Simulation summary

According to binary-encounter-Bethe (BEB) theory on Hartree-Fock orbitals with an ωB97M-V threshold, gaseous HfO(OH) (name: hydroxooxohafnium) (remark: not checked against measurements; Hartree-Fock's electronic state may differ from DFT's) has a maximum total electron-impact ionization cross section of 7.75 Å² and an electron energy at which the ionization cross section peaks of 78 eV. At the r2SCAN meta-GGA level, RhAl (CsCl prototype), Σ5 (310)[001] symmetric tilt GB, Al on Rh site (one antisite atom per 0.84 nm²) (remark: not checked against measurements) shows an E_seg,min (from a substitutional site in bulk RhAl, negative if bound) of -2.02 eV.